triclinic InV2O6 (No. 2)
functional: r2SCAN+U shifted to the HSE06 gap
computed onset above band gap: 0.06 eV
onset of direct absorption at 10 per μm: 2.45 eV
direct absorption at 589 nm: 0.00 per μm
efficiency of an ideal solar cell 0.5 μm thick by direct absorption: 15.2 %

monoclinic NaPb2BiCl8 (No. 10)
functional: r2SCAN+rVV10 shifted to the HSE06 gap
refractive index at 589 nm (at 27° from c): 2.04
refractive index at 589 nm (at 27° from a): 2.06
refractive index at 589 nm (along b): 2.07

tetragonal Cu4Si (No. 87)
functional: r2SCAN meta-GGA
states at the Fermi level per eV per atom of its element (Cu 3d): 0.090
states at the Fermi level per eV per atom of its element (Si 3p): 0.41

Cs3Mn3V4O16 (P-1)
functional: r2SCAN+U
elastic constant (C11): 85.2 GPa
elastic constant (C12): 27.0 GPa
elastic constant (C13): 17.6 GPa
elastic constant (C22): 108 GPa
elastic constant (C23): 20.7 GPa
elastic constant (C33): 50.0 GPa

MgPt7Sb2P2 (I4/mmm)
functional: r2SCAN meta-GGA
electrons per atom (filled shells, Pt 5d): 8.9
band centre from the Fermi level (filled shells, Pt 5d): -3.55 eV
electrons per atom (filled shells, Sb 5s): 1.8
band centre from the Fermi level (filled shells, Sb 5s): -9.38 eV
electrons per atom (filled shells, Sb 5p): 3.1
band centre from the Fermi level (filled shells, Sb 5p): -3.64 eV

tetragonal La2Pd5Ga (No. 107)
functional: r2SCAN meta-GGA
wavelength (dip in reflectance): 400 nm
reflectance (dip in reflectance): 40 %

trigonal NiPtGeO6 (No. 163)
functional: r2SCAN+U
sizes of spin moments (with spin-orbit coupling, Ni): 1.77 μB
sizes of spin moments (with spin-orbit coupling, Pt): 0.32 μB
sizes of spin moments (with spin-orbit coupling, O): 0.26 μB
net spin moment (with spin-orbit coupling): 3.87 μB per formula unit

tetragonal SrCrIrP2 (No. 119)
functional: r2SCAN meta-GGA
mean Bader charge (Sr): 1.45 e
mean Bader charge (Cr): 0.94 e
mean Bader charge (Ir): -0.70 e
mean Bader charge (P): -0.84 e

rhombohedral K4La3BiS8 (No. 166)
functional: r2SCAN shifted to the HSE06 gap with spin–orbit coupling
refractive index at long wavelengths: 2.29
electronic permittivity: 5.25
refractive index at 589 nm: 2.46
birefringence at long wavelengths: 0.162
birefringence at 589 nm: 0.220
Abbe number: 9.0

rhombohedral K3Bi3UTe8 (No. 166)
functional: r2SCAN+rVV10
field gradient Vzz (K): -0.88 ×10²¹ V/m²
field gradient's asymmetry (K): 0.26
quadrupole coupling size (K): 1.29 MHz
highest NQR line (K): 0.650 MHz
field gradient Vzz (Bi): 8.55 ×10²¹ V/m²
field gradient's asymmetry (Bi): 0.72

tetragonal MnPd5Au2 (No. 139)
functional: r2SCAN meta-GGA
plasma frequency: 5.11 eV
rms Fermi velocity: 5.02 ×10⁵ m/s
resistivity times mean free path: 11.2 ×10⁻¹⁶ Ω m²
lowest plasma frequency: 4.73 eV
highest plasma frequency: 5.29 eV
resistivity times mean free path along best axis: 10.1 ×10⁻¹⁶ Ω m²

Mg5Pd6Au (Immm)
functional: r2SCAN meta-GGA
volume: 15.7 Å³/atom

orthorhombic SmEuCuS3 (No. 62)
functional: r2SCAN meta-GGA
remark: 4f levels left out
energy above hull: 0.0 meV/atom
density: 5.83 g/cm³
net moment without the 4f moments of Sm: 0.00 μB per formula unit

rhombohedral CsCu2PtCl8 (No. 148)
functional: r2SCAN+rVV10
magnetisation: 0.040 T
spin polarisation at Fermi level: -100 %

CaNi2GeAs (I4mm)
functional: r2SCAN meta-GGA
quadrupole coupling size (Ni): 3.83 MHz
highest NQR line (Ni): 2.21 MHz
field gradient Vzz (Ge): 10.6 ×10²¹ V/m²
field gradient's asymmetry (Ge): 0.00
quadrupole coupling size (Ge): 50.1 MHz
highest NQR line (Ge): 8.35 MHz

triclinic Zn2MnNbO6 (No. 1)
functional: r2SCAN+U
electron density of states mass: 2.5 m_e
effective density of conduction states at 300 K: 1e+20 per cm³
distance to the next conduction band of its spin: 1.27 eV
hole mass: 2.0 m_e
hole density of states mass: 2.3 m_e
effective density of valence states at 300 K: 8.8e+19 per cm³